Calculated properties

Q: What does r2SCAN give for Cd8Te7Se (space group F-43m, cubic)?
A: The theoretical EP at the smallest direct gap is 8.54 eV.